HSE06 ΔSCF on r2SCAN+rVV10 geometries run on clean surface of Al2O3 in the amorphous phase, surface O atom (bonded to 3 Al; 0.7 Å below the surface's top heavy atom) (remark: one small patch, and a learned potential made the glass) finished: O 1s CEBE (vs. vacuum, calibrated to one measured line) = 536.41 eV, O 1s core-level shift with respect to the substrate line = -0.41 eV
r2SCAN ΔSCF on r2SCAN+rVV10 geometries run on α-cristobalite SiO2(101) surface with 4.9 single silanol groups per nm², O atom (in a molecule with no bond to the surface; bonded to H and C; donating an H bond to O) of intact adsorbed acetic acid, coverage 0.61 × 10¹⁴ cm⁻² (remark: its lab check passed, but had no case like this) finished: O 1s core-electron binding energy (CEBE) from the adsorbate-free substrate's vacuum level on a scale anchored to one measured line = 539.68 eV, O 1s core-level shift with respect to the substrate line = 1.71 eV, initial-state component of the O 1s binding energy shift with respect to the substrate line = 1.23 eV, core-hole screening contribution to the O 1s BE shift relative to the substrate signal = 0.48 eV
HSE06 ΔSCF on r2SCAN+rVV10 geometries run on clean surface of InGaZnO4 in the amorphous phase, O atom (in C5HF6O2; bonded to C, and to In of the surface) of reacted hexafluoroacetylacetone (enol) (split into C5HF6O2 (on In and Zn) and H (on O)), coverage 0.86 × 10¹⁴ cm⁻² (remark: its lab check passed, but had no case like this; one small patch, and a learned potential made the glass; other products may be lower) finished: O 1s core-electron binding energy (CEBE) from the adsorbate-free substrate's vacuum level on a scale anchored to one measured line = 538.26 eV, O 1s core-level shift with respect to the substrate line = 2.21 eV
r2SCAN ΔSCF on r2SCAN+rVV10 geometries run on amorphous HfO2 with 6.7 OH groups/nm², surface O atom (bonded to H and Hf, and to Sn of the adsorbate; donating an H bond to O; 1.7 Å below the adsorbate-free surface's top heavy atom; one of 2 alike) beside reacted Sn(NMe2)4 (turned into C8H25N4Sn (with H from the slab, on Hf and O)), coverage 0.84 × 10¹⁴ cm⁻² (remark: its lab check passed, but had no case like this; one small patch, and a learned potential made the glass; other products may be lower) finished: O 1s core-electron binding energy (CEBE) from the adsorbate-free substrate's vacuum level on a scale anchored to one measured line = 536.21 eV, O 1s core-level shift with respect to the substrate line = 1.87 eV, initial-state component of the O 1s binding energy shift with respect to the substrate line = 1.08 eV, core-hole screening contribution to the O 1s BE shift relative to the substrate signal = 0.79 eV